First-principles data

With r2SCAN+rVV10//rev-vdW-DF2, we obtain for CH2CHCC* dissociation to CHCHCC* + H* on the IrAl(110) surface exposing both Al and Ir (remark: not checked against measurements) a ΔE of reaction with adsorbates at infinite separation of -0.40 eV.

Calculations on the reaction Ru(tmm)(CO)3 → Ru(tmm)(CO)2* + CO* (Ru(tmm)(CO)3 = tricarbonyl(trimethylenemethane)ruthenium) at a full inhibitor layer of butyltrihydroxysilane (bound by Si(nBu)(OH)3 → SiC4H11O3* + ½ H2; 5.6 per nm²), less one molecule per cell, on pristine (100) surface of TiN (1.78 nm² slab cell, gas phase at 10 Pa) with transition-state theory on optB88-vdW//r2SCAN+rVV10 (remark: not checked against measurements; from a constrained structure, not a true saddle; the final products' energy is unknown; with estimated vibrations) yield a log10 of the site-normalized net reaction rate in s⁻¹ at 150 °C, with competing channels neglected of -78.5, a log10 of the site-normalized net reaction rate in s⁻¹ at 250 °C, with competing channels neglected of -64.0 and a log10 of the site-normalized net reaction rate in s⁻¹ at 350 °C, with competing channels neglected of -54.0.

With RPBE//rev-vdW-DF2, we obtain for BH/Pt(111) (supercell area of 1.29 nm²) an E_form per adsorbate (mean, 14.8 nm⁻², reference states BH3(g), H2(g)) of -1.29 eV.

With r2SCAN+rVV10//rev-vdW-DF2, we obtain for solid Ta(NtBu)(NMe2)3 (molecular lattice, sp. gr. R-3, primitive-cell Z = 2, hypothetical packing borrowed from the Nb congener, ordered version of a disordered structure) (remark: the same calculation in rev-vdW-DF2 missed its lab check on differences between like compounds; melting and decomposition are ignored) a log10 vapour pressure (Pa) at 25 °C of -1.3, a log10 vapour pressure (Pa) at 75 °C of 1.2, a log10 vapour pressure (Pa) at 125 °C of 3.1 and a sublimation temperature T_sub at a vapour pressure of 1 mmHg of 370 K.